Simulation summary

Within r2SCAN, Ni2FeLa [P6_3/mmc] is found to have an interband contribution to ε2 at 0.5 eV of 78, an interband contribution to ε2 at 0.75 eV of 47, an interband contribution to ε2 at 1 eV of 31, an interband contribution to ε2 at 1.25 eV of 25, an interband contribution to ε2 at 1.5 eV of 23 and an interband contribution to ε2 at 2 eV of 23.

Within r²SCAN+rVV10, PaY2Na2S6 [C2/m] is found to have an average Bader volume per Na atom of 9.4 Å3, an average Bader volume per Y atom of 14.4 Å3, an average Bader volume per Pa atom of 19.9 Å3 and an average Bader volume per S atom of 33.7 Å3.

delafossite AgLuO2 [R-3m] was studied in HSE06, where its computed smallest direct gap equals 4.37 eV and its computed E_gap with SO coupling equals 3.44 eV.

LaIrIn2 [Cmcm] was studied in r2SCAN, where its DOS at the Fermi level (SOC included) equals 0.45 per eV per atom.

Cu5ZnIn2 [P4/mmm] was studied in r2SCAN, where its minimum Cu–Cu interatomic distance equals 2.63 Å, its minimum copper–indium bond distance d_min equals 2.63 Å and its minimum copper–zinc bond distance d_min equals 2.65 Å.

Within r2SCAN, ZrBeCd [Cmcm] is found to have a DOS at the Fermi level of 0.36 per eV per atom.

ZnPtLa2 [P2_1/m] was studied in r2SCAN, where its number of 3d electrons per zinc atom in filled states equals 9.9 and its barycentre of the filled part of the Zn 3d band referenced to the Fermi energy equals -7.42 eV.

Within r2SCAN, MnCr2GeN [Pmm2] is found to have an average Bader volume per Cr atom of 11.0 Å3, an average Bader volume per Mn atom of 11.0 Å3, an average Bader volume per Ge atom of 21.0 Å3 and an average Bader volume per N atom of 9.9 Å3.

Within r²SCAN+rVV10, Au3Ga2Te4 [C2/c] is found to have a N_5d(EF) of Au in states/(eV·Au atom) of 0.066, a N_4s(EF) of Ga in states/(eV·Ga atom) of 0.016, a N_4p(EF) of Ga in states/(eV·Ga atom) of 0.031, a N_5s(EF) of Te in states/(eV·Te atom) of 0.004 and a N_5p(EF) of Te in states/(eV·Te atom) of 0.21.

Within r2SCAN, PdNi3TiZr2As4 [Pm] is found to have a minimum nickel–arsenic bond distance d_min of 2.33 Å, a minimum palladium–arsenic bond distance d_min of 2.51 Å, a minimum zirconium–arsenic bond distance d_min of 2.61 Å and a minimum titanium–arsenic bond distance d_min of 2.64 Å.

AuRb3F7 [P4/mbm] was studied in r2SCAN, where its net magnetization equals 0.00 μB/atom.

C7H16ClNO4 [P21] was studied in r²SCAN+rVV10, where its elastic constant C44 equals 7.8 GPa, its elastic constant C55 equals 13.4 GPa, its elastic constant C66 equals 9.1 GPa, its elastic constant C15 equals 10.2 GPa, its elastic constant C25 equals 2.3 GPa and its elastic constant C35 equals 3.1 GPa.